Simulation summary

GGA-PBE gives SrBe$_3$O$_4$ [P$\bar{6}$2c, hexagonal] a calculated minimum direct energy gap of 4.107 eV. WC gives alpha-cristobalite SiO2 [P41212] an energy relative to the C2 phase of -47.21 meV atom⁻¹. GGA-PBEsol predicts that LiNbO3-type manganese metastannate (under an applied pressure of 2.5 GPa) has a largest single-site spin moment (m$_{max}$) of 4.401 μB. PBE+D3(BJ) gives NiAs-type magnesium telluride an energy relative to wurtzite of -52.50 meV atom⁻¹.